DFT results

Formula	Space group	Case	Method	Remark	Result	experimental value
ordered Sn0.5Ge2.5N4	R-3m	-	PET-OMat-S (machine-learned potential)	-	VRH shear modulus G 144.0 GPa; Young's modulus E in the Hill approximation 344.6 GPa; stiffness matrix element C11 411.1 GPa; stiffness matrix element C12 100.8 GPa; stiffness matrix element C13 64.63 GPa; stiffness matrix element C33 420.3 GPa	-
Ni2PdPtFe4	Pmm2	-	EAM (force field)	-	VRH shear modulus G 47.26 GPa; Young's modulus E in the Hill approximation 128.7 GPa; Hill-averaged Poisson ratio 0.361; polycrystalline longitudinal elastic wave velocity v_l 4.443 km s⁻¹; speed of sound (shear waves, polycrystal) 2.070 km s⁻¹; Debye temperature Θ_D from the average sound velocity 302.4 K	-
Hg5S2Se3	I-4m2	-	GGA-PBE	doubtful	VRH shear modulus G 13.88 GPa; Young's modulus E in the Hill approximation 37.78 GPa; stiffness matrix element C11 69.97 GPa; stiffness matrix element C12 26.13 GPa; stiffness matrix element C13 40.04 GPa; stiffness matrix element C33 55.29 GPa	-
zinc blende GaP	-	-	PBE+D3(BJ)	-	VRH shear modulus G 52.93 GPa; Young's modulus E in the Hill approximation 131.0 GPa; stiffness matrix element C11 132.2 GPa; stiffness matrix element C12 58.70 GPa; stiffness matrix element C44 67.58 GPa	shear modulus 58 GPa (zincblende, isotropic polycrystal average), Young's modulus 140 GPa, C11 140.5 GPa (298 K), C12 62.53 GPa (single crystal, 300 K), C44 70.5 GPa (cubic, single crystal)
AlYSc2O6	R3	-	MACE-MPA-0 (machine-learned potential)	-	VRH shear modulus G 81.85 GPa; Young's modulus E in the Hill approximation 209.3 GPa; stiffness matrix element C11 308.8 GPa; stiffness matrix element C12 137.5 GPa; stiffness matrix element C13 92.73 GPa; stiffness matrix element C33 201.2 GPa	-
TiAl2BaO6	P4/mmm	-	MACE-MPA-0+D3(BJ) (machine-learned potential)	-	VRH shear modulus G 92.79 GPa; Young's modulus E in the Hill approximation 238.1 GPa; stiffness matrix element C11 304.5 GPa; stiffness matrix element C12 156.5 GPa; stiffness matrix element C13 100.6 GPa; stiffness matrix element C33 324.2 GPa	-
AgLi3Cl4	R-3m	-	SevenNet-l3i5+D3(BJ) (machine-learned potential)	-	VRH shear modulus G 13.22 GPa; Young's modulus E in the Hill approximation 35.30 GPa; stiffness matrix element C11 57.45 GPa; stiffness matrix element C12 20.29 GPa; stiffness matrix element C13 24.67 GPa; stiffness matrix element C33 70.17 GPa	-
TiZnO3	Pm-3m	at 3 GPa	GGA-PBE	-	VRH shear modulus G 66.00 GPa; Young's modulus E in the Hill approximation 177.6 GPa; stiffness matrix element C11 315.9 GPa; stiffness matrix element C12 129.0 GPa; stiffness matrix element C44 52.12 GPa	-
Al4PtMn	I4/mmm	-	SevenNet-0 (machine-learned potential)	-	VRH shear modulus G 33.29 GPa; Young's modulus E in the Hill approximation 90.26 GPa	-
ZnSc2SiO6	P21/c	-	rigid-ion Morse (force field)	-	VRH shear modulus G 95.46 GPa; Young's modulus E in the Hill approximation 243.7 GPa; Hill-averaged Poisson ratio 0.276; polycrystalline longitudinal elastic wave velocity v_l 8.119 km s⁻¹; speed of sound (shear waves, polycrystal) 4.514 km s⁻¹; Debye temperature Θ_D from the average sound velocity 697.0 K	-
Nb2ScKO6	Amm2	-	MACE-MPA-0 (machine-learned potential)	-	VRH shear modulus G 54.79 GPa; Young's modulus E in the Hill approximation 145.1 GPa; Hill-averaged Poisson ratio 0.324; polycrystalline longitudinal elastic wave velocity v_l 6.833 km s⁻¹; speed of sound (shear waves, polycrystal) 3.489 km s⁻¹; Debye temperature Θ_D from the average sound velocity 488.8 K	-
ZnHgCdTe3	P3m1	-	MACE-MPA-0 (machine-learned potential)	-	VRH shear modulus G 14.29 GPa; Young's modulus E in the Hill approximation 37.97 GPa; stiffness matrix element C11 60.05 GPa; stiffness matrix element C12 27.29 GPa; stiffness matrix element C13 22.50 GPa; stiffness matrix element C33 67.49 GPa	-
TiZr2Nb2N5	R-3m	-	MACE-MPA-0 (machine-learned potential)	-	VRH shear modulus G 109.8 GPa; Young's modulus E in the Hill approximation 291.6 GPa; stiffness matrix element C11 421.9 GPa; stiffness matrix element C12 192.7 GPa; stiffness matrix element C13 238.2 GPa; stiffness matrix element C33 371.9 GPa	-
AlAgCoTi	P4mm	-	EAM (force field)	doubtful: it relaxed to a cell whose proportions differ from the given one's by over 8%	VRH shear modulus G 37.24 GPa; Young's modulus E in the Hill approximation 100.2 GPa; stiffness matrix element C11 181.8 GPa; stiffness matrix element C12 62.21 GPa; stiffness matrix element C13 92.29 GPa; stiffness matrix element C33 122.7 GPa	-
GeSiO4	C2221	-	GGA-PBE	-	VRH shear modulus G 31.04 GPa; Young's modulus E in the Hill approximation 61.01 GPa	-
NiPd2PtSi4	Pm	-	MACE-MPA-0 (machine-learned potential)	-	VRH shear modulus G 65.40 GPa; Young's modulus E in the Hill approximation 172.1 GPa; Hill-averaged Poisson ratio 0.316; polycrystalline longitudinal elastic wave velocity v_l 5.361 km s⁻¹; speed of sound (shear waves, polycrystal) 2.783 km s⁻¹; Debye temperature Θ_D from the average sound velocity 382.7 K	-